DFT results

When ThSiS [I4/mmm] is calculated with r²SCAN (remark: doubtful), the density of states within about 0.4 eV of the Fermi level is 0.173 states/eV per atom. We ran r²SCAN on orthorhombic B4HfMg [Immm] and found that its density of states within about 0.4 eV of the Fermi level is 0.185 states/eV per atom. We ran PBE+D3(BJ) on neutral Al_{Cu} in rhombohedral AlCu [R-3m] (32-atom cell) and found that its density of states within about 0.4 eV of the Fermi level is 0.319 states/eV per atom. We ran rev-vdW-DF2 on Ga_{Li} in tetragonal LiSb [P4/mmm] (1 in 16) (remark: doubtful) and found that its density of states within about 0.4 eV of the Fermi level is 0.378 states/eV per atom. When tetragonal CaPtSi3 [I4mm] is calculated with LDA, the density of states within about 0.4 eV of the Fermi level is 0.289 states/eV per atom. When a neutral Zr-on-Al antisite (next to 8 Al, 2 W and 2 Zr) in ZrWAl6 [C2/m] (under +1% of biaxial strain in the (001) plane ({101} on the underlying tetragonal axes), 24-atom cell) is calculated with GGA-PBE, the density of states within about 0.4 eV of the Fermi level is 0.280 states/eV per atom. When Bi_{V} in monoclinic HfTe4V [P2/m] (1 in 4) is calculated with rev-vdW-DF2, the density of states within about 0.4 eV of the Fermi level is 0.554 states/eV per atom, the spin polarisation near the Fermi level is 48.60 %, the net spin moment of the cell is 3.218 μB and the largest spin moment on one atom is 1.420 μB. We ran GGA-PBEsol on P substituting for C (site 2 of 3) in Ti8C5 [R-3m] (1 in 10) and found that its density of states within about 0.4 eV of the Fermi level is 0.491 states/eV per atom. When neutral V_{Nb} in hexagonal N2NbZr [P-6m2] (36-atom cell) is calculated with r²SCAN, the density of states within about 0.4 eV of the Fermi level is 0.356 states/eV per atom. When La_{Pt} in trigonal HfPtSe4 [P-3m1] (1 in 4) is calculated with rev-vdW-DF2 (remark: doubtful), the density of states within about 0.4 eV of the Fermi level is 0.244 states/eV per atom. When trigonal BiCsO8Re2 [P-3m1] is calculated with r²SCAN, the density of states within about 0.4 eV of the Fermi level is 0.478 states/eV per atom. We ran GGA-PBEsol on a neutral Co-on-Al antisite (next to 8 Al and 6 Co) in Co7Al9 [Pm-3m] (32-atom cell) and found that its density of states within about 0.4 eV of the Fermi level is 0.514 states/eV per atom, its spin polarisation near the Fermi level is 4.13 %, its net spin moment of the cell is 0.698 μB and its largest spin moment on one atom is 0.078 μB.